[hybrid DFT (HSE06)] Co4 Mn1 S8 in C2/m: computed bandgap energy = 0.00 eV